Calculations on an O vacancy in amorphous In-Sn oxide (In:Sn = 5:1) (18 sampled sites that can trap electrons, Fermi level at the conduction band minimum) with DD-PBE0 (remark: a learned potential made the glass; not checked against measurements) yield a proportion of sites with a stable charge of +2 of 100 %.
With GGA-PBEsol, we obtain for interfacial diffusion of Ge at the Ir(111)/α-quartz SiO2(0001) coincidence interface with O termination (matched at 13:4 surface cells, rotated by 13.9°, SiO2 strained by -0.4% and -0.4%) (remark: the same calculation in r2SCAN missed its lab check; an idealized interface) a substitutional germanium energy relative to the most stable germanium state there of 0.08 eV and an energy of the Ge–vacancy complex on Ir sites above the most stable Ge configuration there of 0.13 eV.
Calculations on the reaction O-H* + AlEt3 → O-AlEt2* + C2H6 (first ligand exchange) on monoclinic ZrO2(-111) hydroxylated to 4.5 bridging OH/nm² (1.33 nm² cell) with transition-state theory on RPBE//r2SCAN+rVV10 (remark: r2SCAN+rVV10 missed its lab check on barriers) yield a log10 surface reaction rate constant (s⁻¹, from the adsorbed state, 100 °C) of 2.5, a log10 surface reaction rate constant (s⁻¹, from the adsorbed state, 200 °C) of 4.6, a log10 surface reaction rate constant (s⁻¹, from the adsorbed state, 300 °C) of 5.9 and a log10 surface reaction rate constant (s⁻¹, from the adsorbed state, 400 °C) of 6.8.
With HSE, we obtain for an interstitial O atom near the interface of a SiO2 layer on Si(110) (0.5 Å into the Si from interface 2, bonded to 2 Si at charge 0) (remark: one site in one model) a net spin polarization N↑ − N↓ in charge state 0 of 0.00 μ_B, a distance from the O atom to its nearest bonded neighbor, Si, in the 0 charge state of 1.606 Å and an IAO partial charge on O (charge state 0) of -0.91 e.
Calculations on a 5-atom Ni cluster on α-cristobalite SiO2(101) with 2.4 OSiMe3 and 2.4 OH per nm² (lowest form found, unreacted with the surface) with rev-vdW-DF2 (remark: the same calculation in r2SCAN+rVV10 missed its lab check; may include a change of the surface itself; an atom lies within the surface; includes the cost of raising sunken adatoms to the surface; rests on an intact structure that is metastable against reacting with the surface) yield an energy gain per atom on clustering of isolated adatoms (positive if clustering is favourable) of 0.95 eV and an E_(N−1) + E_1 − E_N (adsorbed clusters and isolated adatom) of 1.33 eV.
With rev-vdW-DF2, we obtain for the band of the Ge-Si stretch of SiH bonded to two Cl and Ge (one mode per cell) at the reacting site after the step SiH2Cl2(g) → SiHCl2* + H* (at the two atoms of one dimer (bare Ge and bare Ge)) on clean Si(001)-(2×1) surface (2.4 nm² cell) (remark: the product may have lower forms) a band position (harmonic approximation) of 338 1/cm.
Calculations on the Ag-S pair (Ag_Zn–S_O) in zincite (zinc monoxide) (charge 0, spin 1/2, about C3v symmetry, nucleus: Zn with 4 O at 1.95 to 2.01 Å, 2.95 Å from the atom with the most spin, mean of 3 alike) with HSE yield a ⁶⁷Zn quadrupolar coupling constant C_Q of -6.21 MHz, a quadrupole asymmetry parameter of 0.68, a local spin population from Voronoi analysis of 0.001 electrons, an atomic s spin population ρ_s (PAW sphere) of -0.001 electrons and a N_d↑ − N_d↓ in the atom's PAW sphere of 0.002 electrons.
With RPBE on r2SCAN geometries, we obtain for Cu migration by the vacancy mechanism in PtAl2 (Fm-3m) (on Al's site, paired with a vacancy of Al) (remark: the same calculation in r2SCAN missed its lab check) an extrinsic diffusion activation energy (fixed vacancy concentration) of 0.83 eV.